Nb2W2SSe7 [No. 156], under 4 GPa | PBE+D3(BJ) | lattice constant a: 3.284 Å | lattice constant c: 24.32 Å | density: 8.323 g/cm³ | mean distance to the nearest neighbour: 2.526 Å | shortest distance from Se to its first shell of neighbours: 2.526 Å | longest distance from Se to its first shell of neighbours: 2.561 Å
cubic SrHfO3 [Pm-3m], at 9 GPa | GGA-PBE | lattice constant a: 4.071 Å | density: 7.732 g/cm³ | mean distance to the nearest neighbour: 2.204 Å | shortest distance from Hf to its first shell of neighbours: 2.035 Å | longest distance from Hf to its first shell of neighbours: 2.035 Å | change in volume: -4.831 %; vs measured: SrHfO3 (E2_1 (perovskite type), Pm-3m) at ambient pressure: a = 4.08 Å (listed as cubic, diffraction); SrHfO3 (orthorhombic perovskite, Pnma) at ambient pressure: density = 7.6 g/cm³
CaPbZr2O6 [No. 123] | GGA-PBE | lattice constant a: 4.158 Å | lattice constant c: 8.326 Å | density: 6.064 g/cm³ | mean distance to the nearest neighbour: 2.240 Å
CoNbSe4 [No. 187], (0001) plane strained biaxially by -1.5% | rev-vdW-DF2 | lattice constant a: 3.381 Å | lattice constant c: 11.67 Å | density: 6.725 g/cm³ | mean distance to the nearest neighbour: 2.485 Å | shortest distance from Co to its first shell of neighbours: 2.379 Å | longest distance from Co to its first shell of neighbours: 2.379 Å
InGaO3 [No. 161], uniaxially strained by +1.5% along [0001] | GGA-PBEsol | lattice constant a: 5.245 Å | lattice constant c: 14.01 Å | density: 6.944 g/cm³ | mean distance to the nearest neighbour: 1.980 Å | shortest distance from Ga to its first shell of neighbours: 1.946 Å | longest distance from Ga to its first shell of neighbours: 2.113 Å
Hf2WMo3N6 [No. 156] | r²SCAN | lattice constant a: 2.925 Å | lattice constant c: 17.17 Å | density: 11.91 g/cm³ | mean distance to the nearest neighbour: 2.204 Å | shortest distance from W to its first shell of neighbours: 2.190 Å | longest distance from W to its first shell of neighbours: 2.205 Å
PbGeAs2 [No. 160] | PBE+D3(BJ) | lattice constant a: 3.978 Å | lattice constant c: 26.27 Å | density: 5.946 g/cm³ | mean distance to the nearest neighbour: 2.528 Å
antimony(III) telluride [No. 166] | PBE+D3(BJ) | lattice constant a: 4.275 Å | lattice constant c: 29.84 Å | density: 6.605 g/cm³ | mean distance to the nearest neighbour: 3.034 Å | shortest distance from Sb to its first shell of neighbours: 3.005 Å | longest distance from Sb to its first shell of neighbours: 3.152 Å; vs measured: a = 4.271, c = 30.476 Å (tetradymite-type), density = 6.5 g/cm³ (300 K)